Computed values

r2SCAN meta-GGA predicts that Ba$_{2}$Si$_{2}$O$_{5}$(OH)$_{2}$·H$_{2}$O (Fdd2) has a n(O 2p) per atom summed over filled states of 5.2 and a centre of gravity of the occupied O 2p states with respect to the top of the valence band of -2.18 eV.

r2SCAN meta-GGA predicts that Mg$_{4}$Ag$_{2}$ZnGa$_{2}$ (P$\bar{1}$) has a n(Ag 4d) per atom summed over filled states of 9.9, a DOS-weighted average of E − E$_{F}$ over occupied Ag 4d states of -5.43 eV, a n(Zn 3d) per atom summed over filled states of 10, a DOS-weighted average of E − E$_{F}$ over occupied Zn 3d states of -7.60 eV, a n(Ga 4s) per atom summed over filled states of 1.5 and a DOS-weighted average of E − E$_{F}$ over occupied Ga 4s states of -6.24 eV.

r2SCAN meta-GGA gives Sr2PdZn3Sn4 (P-4m2) a n(Pd 4d) per atom summed over filled states of 9.5, a DOS-weighted average of E − E$_{F}$ over occupied Pd 4d states of -3.00 eV, a n(Zn 3d) per atom summed over filled states of 10, a DOS-weighted average of E − E$_{F}$ over occupied Zn 3d states of -7.71 eV, a n(Sn 5s) per atom summed over filled states of 1.7 and a DOS-weighted average of E − E$_{F}$ over occupied Sn 5s states of -7.44 eV.

r2SCAN+rVV10 gives In$_{2}$SnBi$_{3}$ (P2$_{1}$/m) a n(In 5s) per atom summed over filled states of 1.3, a DOS-weighted average of E − E$_{F}$ over occupied In 5s states of -5.00 eV, a n(In 5p) per atom summed over filled states of 1.8, a n(Sn 5s) per atom summed over filled states of 1.5, a DOS-weighted average of E − E$_{F}$ over occupied Sn 5s states of -6.81 eV and a n(Sn 5p) per atom summed over filled states of 2.4.

r2SCAN meta-GGA gives NiZn (C2/m) a n(Ni 3d) per atom summed over filled states of 9.0, a DOS-weighted average of E − E$_{F}$ over occupied Ni 3d states of -1.68 eV, a n(Zn 3d) per atom summed over filled states of 10 and a DOS-weighted average of E − E$_{F}$ over occupied Zn 3d states of -7.48 eV.

r2SCAN meta-GGA gives HfRhPdPt (Pmmm) a n(Pt 5d) per atom summed over filled states of 8.9 and a DOS-weighted average of E − E$_{F}$ over occupied Pt 5d states of -3.54 eV.

r2SCAN meta-GGA predicts that Ba$_{6}$Nd$_{2}$Ti$_{4}$O$_{17}$ (P6$_{3}$/mmc) has a n(Ba 5p) per atom summed over filled states of 5.9, a centre of gravity of the occupied Ba 5p states with respect to the top of the valence band of -11.13 eV, a n(Nd 5d) per atom summed over filled states of 1.4, a centre of gravity of the occupied Nd 5d states with respect to the top of the valence band of -2.80 eV, a n(Ti 3d) per atom summed over filled states of 2.1 and a centre of gravity of the occupied Ti 3d states with respect to the top of the valence band of -2.73 eV.

r2SCAN meta-GGA gives ScAgZn$_{11}$ (C2/m) a n(Sc 3d) per atom summed over filled states of 2.3, a DOS-weighted average of E − E$_{F}$ over occupied Sc 3d states of -1.42 eV, a n(Ag 4d) per atom summed over filled states of 9.8, a DOS-weighted average of E − E$_{F}$ over occupied Ag 4d states of -5.79 eV, a n(Zn 3d) per atom summed over filled states of 10 and a DOS-weighted average of E − E$_{F}$ over occupied Zn 3d states of -7.75 eV.

r2SCAN+rVV10 predicts that Cs3InO3 (C2/m) has a n(O 2p) per atom summed over filled states of 5.2 and a centre of gravity of the occupied O 2p states with respect to the top of the valence band of -0.81 eV.

r2SCAN+rVV10 predicts that Sr$_{2}$Rh$_{3}$PtBi$_{4}$ (P$\bar{4}$m2) has a n(Rh 4d) per atom summed over filled states of 8.6, a DOS-weighted average of E − E$_{F}$ over occupied Rh 4d states of -2.14 eV, a n(Pt 5d) per atom summed over filled states of 9.2, a DOS-weighted average of E − E$_{F}$ over occupied Pt 5d states of -3.27 eV, a n(Bi 6s) per atom summed over filled states of 1.7 and a DOS-weighted average of E − E$_{F}$ over occupied Bi 6s states of -11.51 eV.

r2SCAN meta-GGA predicts that Cu$_{4}$GaP$_{10}$ (R3m) has a n(P 3p) per atom summed over filled states of 3.5 and a DOS-weighted average of E − E$_{F}$ over occupied P 3p states of -4.24 eV.

r2SCAN meta-GGA predicts that La2Ni2Ga (P4/mbm) has a n(Ga 4s) per atom summed over filled states of 1.3, a DOS-weighted average of E − E$_{F}$ over occupied Ga 4s states of -6.08 eV, a n(Ga 4p) per atom summed over filled states of 2.1 and a DOS-weighted average of E − E$_{F}$ over occupied Ga 4p states of -1.86 eV.

r2SCAN+rVV10 gives BaZn$_{2}$As$_{2}$ (Fddd) a n(Ba 5p) per atom summed over filled states of 6.0, a centre of gravity of the occupied Ba 5p states with respect to the top of the valence band of -13.96 eV, a n(Zn 3d) per atom summed over filled states of 10, a centre of gravity of the occupied Zn 3d states with respect to the top of the valence band of -7.47 eV, a n(As 4s) per atom summed over filled states of 1.8 and a centre of gravity of the occupied As 4s states with respect to the top of the valence band of -10.91 eV.

r2SCAN meta-GGA predicts that GaAlAsP (R3m) has a n(As 4p) per atom summed over filled states of 3.9, a centre of gravity of the occupied As 4p states with respect to the top of the valence band of -2.59 eV, a n(P 3p) per atom summed over filled states of 3.8 and a centre of gravity of the occupied P 3p states with respect to the top of the valence band of -2.95 eV.

r2SCAN meta-GGA predicts that LaRh$_{3}$Zn$_{2}$ (P6/mmm) has a n(La 5d) per atom summed over filled states of 2.2, a DOS-weighted average of E − E$_{F}$ over occupied La 5d states of -2.65 eV, a n(La 4f) per atom summed over filled states of 0.2, a DOS-weighted average of E − E$_{F}$ over occupied La 4f states of -1.62 eV, a n(Rh 4d) per atom summed over filled states of 8.5 and a DOS-weighted average of E − E$_{F}$ over occupied Rh 4d states of -2.06 eV.

r2SCAN meta-GGA gives Mn$_{6}$FePt (P4/mmm) a n(Mn 3d) per atom summed over filled states of 5.6, a DOS-weighted average of E − E$_{F}$ over occupied Mn 3d states of -3.05 eV, a n(Fe 3d) per atom summed over filled states of 6.8, a DOS-weighted average of E − E$_{F}$ over occupied Fe 3d states of -2.30 eV, a n(Pt 5d) per atom summed over filled states of 9.1 and a DOS-weighted average of E − E$_{F}$ over occupied Pt 5d states of -4.00 eV.

r2SCAN meta-GGA predicts that DyPdGa (Pnma) has a n(Ga 4p) per atom summed over filled states of 2.3 and a DOS-weighted average of E − E$_{F}$ over occupied Ga 4p states of -2.49 eV.

r2SCAN meta-GGA predicts that MoZnAl2 (I4/mmm) has a n(Mo 4d) per atom summed over filled states of 5.8, a DOS-weighted average of E − E$_{F}$ over occupied Mo 4d states of -2.19 eV, a n(Zn 3d) per atom summed over filled states of 9.9, a DOS-weighted average of E − E$_{F}$ over occupied Zn 3d states of -7.64 eV, a n(Al 3p) per atom summed over filled states of 2.4 and a DOS-weighted average of E − E$_{F}$ over occupied Al 3p states of -3.95 eV.

r2SCAN meta-GGA gives LaYRhCu (Amm2) a n(Rh 4d) per atom summed over filled states of 8.4, a DOS-weighted average of E − E$_{F}$ over occupied Rh 4d states of -2.34 eV, a n(Cu 3d) per atom summed over filled states of 9.7 and a DOS-weighted average of E − E$_{F}$ over occupied Cu 3d states of -3.32 eV.

r2SCAN+rVV10 predicts that LaYSe$_{3}$ (Pnma) has a n(La 5d) per atom summed over filled states of 1.8, a n(La 4f) per atom summed over filled states of 0.2, a centre of gravity of the occupied La 4f states with respect to the top of the valence band of -1.67 eV, a n(Y 4d) per atom summed over filled states of 1.8, a n(Se 4p) per atom summed over filled states of 4.7 and a centre of gravity of the occupied Se 4p states with respect to the top of the valence band of -2.22 eV.

r2SCAN meta-GGA gives SrIrGa (P$\bar{6}$m2) a n(Ir 5d) per atom summed over filled states of 8.4, a DOS-weighted average of E − E$_{F}$ over occupied Ir 5d states of -2.22 eV, a n(Ga 4s) per atom summed over filled states of 1.4, a DOS-weighted average of E − E$_{F}$ over occupied Ga 4s states of -6.82 eV, a n(Ga 4p) per atom summed over filled states of 2.3 and a DOS-weighted average of E − E$_{F}$ over occupied Ga 4p states of -2.90 eV.

r2SCAN+rVV10 predicts that CuSbS$_{2}$ (copper antimony disulphide) (C2/c) has a n(Cu 3d) per atom summed over filled states of 9.7, a centre of gravity of the occupied Cu 3d states with respect to the top of the valence band of -1.83 eV, a n(Sb 5s) per atom summed over filled states of 1.8, a centre of gravity of the occupied Sb 5s states with respect to the top of the valence band of -8.56 eV, a n(Sb 5p) per atom summed over filled states of 2.4 and a n(S 3p) per atom summed over filled states of 4.6.

r2SCAN+U gives Sr$_{2}$La$_{2}$CuMnO$_{8}$ (C2/m) a n(La 5d) per atom summed over filled states of 1.2, a centre of gravity of the occupied La 5d states with respect to the top of the valence band of -2.88 eV, a n(La 4f) per atom summed over filled states of 0.2, a centre of gravity of the occupied La 4f states with respect to the top of the valence band of -2.02 eV, a n(Cu 3d) per atom summed over filled states of 9.2 and a centre of gravity of the occupied Cu 3d states with respect to the top of the valence band of -3.68 eV.

r2SCAN meta-GGA gives Sc$_{4}$MgRuGa$_{2}$ (R$\bar{3}$m) a n(Sc 3d) per atom summed over filled states of 1.9, a DOS-weighted average of E − E$_{F}$ over occupied Sc 3d states of -1.81 eV, a n(Ru 4d) per atom summed over filled states of 7.5, a DOS-weighted average of E − E$_{F}$ over occupied Ru 4d states of -2.24 eV, a n(Ga 4s) per atom summed over filled states of 1.3 and a DOS-weighted average of E − E$_{F}$ over occupied Ga 4s states of -6.75 eV.